Computed values

Formula & Space group & System & Theory & Remark & Work function [eV] \\
\hline
(110)-oriented TiVRuSn surface & F$\bar{4}$3m, cubic & 6.7-Å-thick slab & GGA-PBEsol & - & 4.38 \\
Nb3SiN & Cmcm & (110) surface, 6.3 Å film & r²SCAN & - & 3.84 \\
Mn2CoAl2B2 & Cmmm & (100) surface, 7.1 Å film & r2SCAN+rVV10 & - & 4.43 \\
(010)-oriented La$_{3}$Mn$_{2}$N$_{5}$ surface & Immm, orthorhombic & 3.7-Å-thick slab & GGA-PBEsol & not the ground state & 2.76 \\